DFT results

r²SCAN run on Ag6(TeO6)(O2) (R-3) finished: net magnetization = 0.00 μ_B/atom
HSE06 run on LaGeBO5 (P31) finished: net magnetization = 0.00 μ_B/atom
r²SCAN run on GaGe₂Sb (R3m) finished: net magnetization = 0.00 μ_B/atom
r2SCAN+rVV10 run on Ca₃Sn₂O₇ (calcium tin oxide) (Cmc2₁) finished: net magnetization = 0.00 μ_B/atom
r²SCAN run on YZn₂SbO₆ (R3) finished: net magnetization = 0.00 μ_B/atom
r²SCAN run on KBe2(BO3)F2 (R-3c) finished: net magnetization = 0.00 μ_B/atom
r²SCAN run on CaP (Fm-3m) (remark: the magnetic order is undecided) finished: net magnetization = 0.00 μ_B/atom
HSE06 run on CdBe₂Te₃ (cadmium beryllium telluride) (Cmc2₁) finished: net magnetization = 0.00 μ_B/atom